First-principles data

Ta₂Nb₂Pt [Cm], under uniaxial strain of +3.6% in the [010] direction, other dimensions fixed; r2SCAN; mean distance to the nearest neighbour: 2.846 Å; shortest distance from Pt to its first shell of neighbours: 2.867 Å; longest distance from Pt to its first shell of neighbours: 3.523 Å
strontium carbide (SrC₂) [C2/m], constrained to the CaC₂ lattice; PBEsol; mean distance to the nearest neighbour: 1.696 Å; mean distance from the Sr site to its 9 nearest neighbours: 2.689 Å
BaMgRh₂N₂ [P4/mmm], constrained to the CaMgRh₂N₂ lattice; PBEsol; mean distance to the nearest neighbour: 2.043 Å; mean distance from the Ba site to its 4 nearest neighbours: 2.372 Å
TiAuIn [F-43m], on the lattice of HfAuIn; r2SCAN; mean distance to the nearest neighbour: 2.784 Å; mean distance from the Ti site to its 4 nearest neighbours: 2.784 Å
Hf₃RuN₄ [Cmmm], constrained to the Hf₃TiN₄ lattice; r2SCAN; mean distance to the nearest neighbour: 2.215 Å; mean distance from the Ru site to its 6 nearest neighbours: 2.269 Å
TaZrS₃Te [P3m1], constrained to the TaMoS₃Te lattice; rVV10; mean distance to the nearest neighbour: 2.563 Å; mean distance from the Zr site to its 6 nearest neighbours: 2.547 Å
KCd₂BO₃BrCl [R3], constrained to the RbCd₂BO₃BrCl lattice; HSE06; mean distance to the nearest neighbour: 2.032 Å; mean distance from the K site to its 6 nearest neighbours: 3.413 Å
TiGeO₄ [I4̄m2], constrained to the TiSnO₄ lattice; r2SCAN; mean distance to the nearest neighbour: 1.974 Å; mean distance from the Ge site to its 6 nearest neighbours: 1.976 Å